{"formula": "MgV2O4", "sg": "I4_1/amd, tetragonal", "case": "Na_Mg center, substitution level 1/4", "xc": "r2SCAN+D3(BJ)-ATM", "remark": "not the ground state", "density of states within about 0.4 eV of the Fermi level [states/eV per atom]": 0.449, "spin polarisation near the Fermi level [%]": 99.62, "net spin moment of the cell [μB]": 15, "largest spin moment on one atom [μB]": 1.534}